Computed values

Within r²SCAN+rVV10, an S vacancy near the interface of a-HfO<sub>2</sub> on ML MoS<sub>2</sub> (1.5 Å from interface 2 on the monolayer MoS<sub>2</sub> side, 3-fold Mo-coordinated site) (remark: one site in one model; a broken-symmetry spin state; the same calculation in HSE06 missed its lab check) is found to have a transition level above valence band of monolayer MoS2 (0/-1) of 1.31 eV.

the gas-phase dissociation HfF4(C2H4)⁺ (in loosely held pieces) → HfF3(C2H4)⁺ + F was studied in ωB97M-V//ωB97X-D3(BJ) (remark: not checked against measurements), where its dissociation energy at 0 K equals 3.02 eV.

BaCd (space group Pm-3m) (r2SCAN structure) was studied in r²SCAN+SOC + Boltzmann transport with a constant relaxation time (remark: the same calculation in r2SCAN missed its lab check on Hall coefficients for a constant mean free path), where its ordinary weak-field Hall coefficient at 295 K (negative if electron-like) equals -0.110 ×10⁻¹⁰ m³/C.

A Si atom (bonded to 3 Cl and Si, and to O of the surface) of intact adsorbed Si2Cl6 on amorphous Al<sub>2</sub>O<sub>3</sub> surface with OH at an areal density of 7.2 nm⁻² (adsorbate coverage of 0.90 per nm²) was studied in r²SCAN ΔSCF on r²SCAN+rVV10 geometries (remark: its lab check passed, but had no case like this; one small patch, and a learned potential made the glass; the surface is metastable, as it has a lower form; a bond of the surface opens), where its core-level Si 2p3/2 binding energy (from the vacuum level of the adsorbate-free surface, calibrated to one measured line) equals 107.91 eV.